{"formula": "Ta6Bi2P", "sg": "P-62m", "xc": "LDA", "DOS near E_F (about ±0.2 eV) [states/eV per atom]": 0.563}
{"formula": "WMoO₆", "sg": "P4/mmm", "xc": "GGA-PBEsol", "DOS near E_F (about ±0.2 eV) [states/eV per atom]": 0.188, "isotropic shear modulus μ (Hill approximation) [GPa]": 124.4, "Young's modulus (Voigt–Reuss–Hill average) [GPa]": 317.4, "elastic stiffness constant C11 [GPa]": 615.2, "elastic stiffness constant C12 [GPa]": 47.01, "elastic stiffness constant C13 [GPa]": 47.11}
{"formula": "In₂AlP₃", "sg": "Imm2", "xc": "GGA-PBEsol", "remark": "without LO-TO splitting", "highest Γ-point phonon frequency [cm^-1]": 418}
{"formula": "Ag₂InF₅", "sg": "Cmcm", "xc": "LDA", "electron band mass [m₀]": 0.46}
{"formula": "MgMoIr₂", "sg": "P4/mmm", "xc": "r²SCAN", "formation energy [eV per atom]": -0.36}
{"formula": "Ba2TiGeO6", "sg": "P4/mmm", "xc": "r²SCAN", "median optical excitation energy [eV]": 8.162}
{"formula": "B₂PN", "sg": "Amm2", "xc": "r²SCAN", "harmonic mean of the directional hole effective masses [m₀]": 0.608, "median optical excitation energy [eV]": 3.960}
{"formula": "C₁₀H₁₀Cl₂N₂Pd", "sg": "C2/m", "xc": "revM06", "calculated minimum vertical band gap [eV]": 5.892}
{"formula": "PdNb₂Se₆", "sg": "C2/m", "xc": "SevenNet-0 (machine-learned potential)", "remark": "doubtful: it includes the strain energy of another functional's geometry", "formation energy [eV per atom]": -0.60}
{"formula": "ZrTeS₂", "sg": "Pm", "case": "biaxially strained by +1% in the (001) plane", "xc": "OFR2", "remark": "doubtful: the gap is so narrow that the bands may be crossed or inverted", "calculated E_g [eV]": 0.10}
{"formula": "Sn2Ge3Se2Te3", "sg": "R-3m", "xc": "PET-OMat-S (machine-learned potential)", "remark": "without LO-TO splitting", "highest Γ-point phonon frequency [cm^-1]": 161}
{"formula": "TaPtSi", "sg": "P6̄2m", "xc": "BLYP", "formation energy [eV per atom]": -0.47}